Simulation summary

Within ωB97M-V//ωB97X-D3(BJ), the gas-phase dissociation GeMe3(SiCl3)⁻ → GeMe3⁻ + SiCl3 (remark: not checked against measurements) is found to have an energy of dissociation at 0 K of 2.62 eV.

Within r²SCAN, an isolated 0.76 nm thick (110) slab of Cu (Fm-3m) (6 atomic layers thick, top surface covered by an ordered chlorine overlayer at 5.5 atoms nm⁻²) is found to have a density of states at the Fermi energy per conductor atom of 0.318 states/(eV atom).

Within LAK ΔSCF on r²SCAN geometries, a Ga atom (neighbours O at 1.89, 1.90, 2.02 and 2.02 Å; H at 1.68 Å; nearest metal Zn at 2.72 Å; 1.68 Å from the defect) at interstitial H (charge -1; as H on metal; nearest metals Ga at 1.7 Å, Zn at 2.0 Å, Zn at 2.4 Å, Zn at 2.8 Å and Zn at 3.2 Å) in amorphous In-Ga-Zn-O (In:Ga:Zn = 2:1:3) (remark: not checked against measurements; a learned potential made the glass; usually not the lowest form at this charge; without the cell's charged background, about 0.2 eV higher per unit of positive charge) is found to have a Ga 2p core-level shift (CLS) from the mean Ga binding energy in the pristine film of -0.41 eV.

calcium- and silicon-codoped wurtzite AlN, with 16.7% and 16.7% of cation sites occupied, respectively ((0001)-oriented film at -1% biaxial strain, single Al32Ca8Si8N48 special quasirandom structure, monodomain) was studied in r²SCAN+rVV10 (remark: not checked against measurements; functionals disagree widely), where its e33 equals 0.83 C/m².

the gas-phase DEA channel Mo(CO)(N2) + e⁻ → Mo(CO)⁻ + N2 was studied in B2GP-PLYP-D3(BJ)//ωB97X-D3(BJ) (remark: not checked against measurements; a ground state's spin is unsure), where its thermodynamic threshold (T = 0 K) equals 0.06 eV.

Ti at the coincidence boundary between Cu (111) and Ru (0001) (A = 0.72 nm² per solute, coincidence lattice of 13:12 surface meshes, azimuthal rotation 16.1°, Ru strained by -2.7% and -2.7%) was studied in r²SCAN (remark: not checked against measurements; an idealized interface, with no sites tried inside the Ru), where its ΔE_seg for the most stable segregation site, bulk Cu substitutional reference (negative = attractive) equals -1.04 eV.

the reaction Si2H6* → 2 SiH3* on Si-terminated tetragonal WSi2(112) was studied in rev-vdW-DF2 (remark: not checked against measurements), where its reaction energy relative to isolated adsorbed species, without coadsorbate interactions equals -1.38 eV.

O-site Se (Se_O) in ZnGaInO4 (P2/m) (Ga and Zn ordered in rows, charge +4, on the O site with 1 Ga at 1.94 Å and 3 In at 2.21 to 2.23 Å, atom: O with 1 Se at 1.78 Å, 1 Zn at 2.11 Å and 2 In at 2.32 to 2.40 Å, 1.8 Å from the defect) was studied in PBEsol ΔSCF on r²SCAN geometries (remark: such values missed their lab check), where its O 1s core-level shift relative to the same site in the perfect crystal equals 2.58 eV and its O 1s XPS chemical shift vs. the mean of all oxygen sites in the defect-free crystal equals 2.34 eV.